Calculated properties

antipolar orthorhombic (Pbca) ZrO2 with Ce on 12.5% of the cation sites, clamped to the polar phase's (001) plane at 0% biaxial strain, in its own lowest orientation, one quasi-random Zr28Ce4O64 cell
functional: r²SCAN+rVV10
effective coordination number of Ce: 6.8
average bond length of Ce: 2.269 Å
effective coordination number of Zr: 6.8
average bond length of Zr: 2.154 Å
effective coordination number of O: 3.4
average bond length of O: 2.162 Å